Computed values

1. orthorhombic MgNi6Sb [Pmm2, #25]: DFT-r2SCAN occupation n_3d per Ni atom 9.0, nickel 3d band centre (filled states only, Fermi level at zero) -1.81 eV, occupation n_5s per Sb atom 1.6, antimony 5s band centre (filled states only, Fermi level at zero) -11.07 eV, occupation n_5p per Sb atom 3.7, antimony 5p band centre (filled states only, Fermi level at zero) -5.30 eV
2. Y2UPuO8 [Pmmm]: r2SCAN+U occupation n_4d per Y atom 1.1, barycentre of the filled part of the Y 4d band referenced to the valence band edge Ev -3.33 eV, occupation n_6d per U atom 1.6, barycentre of the filled part of the U 6d band referenced to the valence band edge Ev -4.39 eV, occupation n_5f per U atom 2.4, barycentre of the filled part of the U 5f band referenced to the valence band edge Ev -2.55 eV
3. triclinic BaCa2Ge3O9 [P-1, #2]: DFT-r2SCAN occupation n_2p per O atom 5.1, barycentre of the filled part of the O 2p band referenced to the valence band edge Ev -2.00 eV
4. tetragonal Sc4Co3Ag [P4/mmm, #123]: DFT-r2SCAN occupation n_3d per Sc atom 2.0, scandium 3d band centre (filled states only, Fermi level at zero) -1.70 eV, occupation n_3d per Co atom 7.9, cobalt 3d band centre (filled states only, Fermi level at zero) -1.79 eV, occupation n_4d per Ag atom 9.8, silver 4d band centre (filled states only, Fermi level at zero) -5.27 eV
5. orthorhombic LaCrB4 [Pbam, #55]: DFT-r2SCAN occupation n_5d per La atom 2.1, lanthanum 5d band centre (filled states only, Fermi level at zero) -3.83 eV, occupation n_4f per La atom 0.2, lanthanum 4f band centre (filled states only, Fermi level at zero) -2.53 eV, occupation n_3d per Cr atom 4.9, chromium 3d band centre (filled states only, Fermi level at zero) -2.43 eV
6. tetragonal La2RhCu3Sb4 [P-4m2, #115]: DFT-r2SCAN occupation n_3d per Cu atom 9.7, copper 3d band centre (filled states only, Fermi level at zero) -3.60 eV, occupation n_5s per Sb atom 1.6, antimony 5s band centre (filled states only, Fermi level at zero) -9.99 eV, occupation n_5p per Sb atom 3.6, antimony 5p band centre (filled states only, Fermi level at zero) -3.70 eV
7. cubic pyrochlore Cd2Nb2O7: DFT-r2SCAN occupation n_4d per Cd atom 10, barycentre of the filled part of the Cd 4d band referenced to the valence band edge Ev -6.03 eV, occupation n_4d per Nb atom 2.5, barycentre of the filled part of the Nb 4d band referenced to the valence band edge Ev -3.71 eV, occupation n_2p per O atom 5.0, barycentre of the filled part of the O 2p band referenced to the valence band edge Ev -2.01 eV
8. cubic NbFe2Ru [F-43m, #216]: DFT-r2SCAN occupation n_4d per Nb atom 4.2, niobium 4d band centre (filled states only, Fermi level at zero) -3.13 eV, occupation n_3d per Fe atom 6.7, iron 3d band centre (filled states only, Fermi level at zero) -2.78 eV, occupation n_4d per Ru atom 7.4, ruthenium 4d band centre (filled states only, Fermi level at zero) -3.06 eV
9. Y2Pt9Ge [P4/mmm]: DFT-r2SCAN occupation n_4p per Ge atom 2.5, germanium 4p band centre (filled states only, Fermi level at zero) -5.42 eV
10. monoclinic Si2TeSe3 [Cm, #8]: r2SCAN+rVV10 occupation n_3p per Si atom 2.3, occupation n_5s per Te atom 1.8, barycentre of the filled part of the Te 5s band referenced to the valence band edge Ev -10.31 eV, occupation n_5p per Te atom 4.2, barycentre of the filled part of the Te 5p band referenced to the valence band edge Ev -1.95 eV, occupation n_4p per Se atom 4.4
11. Na5Tm4Si4O16F [I-4]: DFT-r2SCAN occupation n_5d per Tm atom 1.2, barycentre of the filled part of the Tm 5d band referenced to the valence band edge Ev -2.81 eV, occupation n_3p per Si atom 0.9, barycentre of the filled part of the Si 3p band referenced to the valence band edge Ev -3.62 eV, occupation n_2p per O atom 5.1, barycentre of the filled part of the O 2p band referenced to the valence band edge Ev -2.01 eV
12. hexagonal YIrBi [P-62m, #189]: DFT-r2SCAN occupation n_4d per Y atom 2.1, yttrium 4d band centre (filled states only, Fermi level at zero) -2.89 eV, occupation n_5d per Ir atom 8.2, iridium 5d band centre (filled states only, Fermi level at zero) -2.66 eV, occupation n_6s per Bi atom 1.6, bismuth 6s band centre (filled states only, Fermi level at zero) -12.05 eV
13. monoclinic Al(NH3)2I3 [C2/m, #12]: r2SCAN+rVV10 occupation n_5p per I atom 5.4, barycentre of the filled part of the I 5p band referenced to the valence band edge Ev -1.47 eV
14. Y2Cu2Zn [Immm]: DFT-r2SCAN occupation n_4d per Y atom 2.3, yttrium 4d band centre (filled states only, Fermi level at zero) -1.97 eV, occupation n_3d per Cu atom 9.7, copper 3d band centre (filled states only, Fermi level at zero) -3.41 eV, occupation n_3d per Zn atom 9.9, zinc 3d band centre (filled states only, Fermi level at zero) -7.18 eV
15. rhombohedral PdSe [R3m, #160]: DFT-r2SCAN occupation n_4d per Pd atom 9.0, palladium 4d band centre (filled states only, Fermi level at zero) -3.34 eV, occupation n_4p per Se atom 4.3, selenium 4p band centre (filled states only, Fermi level at zero) -4.12 eV
16. Y5Sb2Te2 [Cmce]: r2SCAN+rVV10 occupation n_5s per Te atom 1.6, tellurium 5s band centre (filled states only, Fermi level at zero) -12.68 eV, occupation n_5p per Te atom 4.4, tellurium 5p band centre (filled states only, Fermi level at zero) -4.41 eV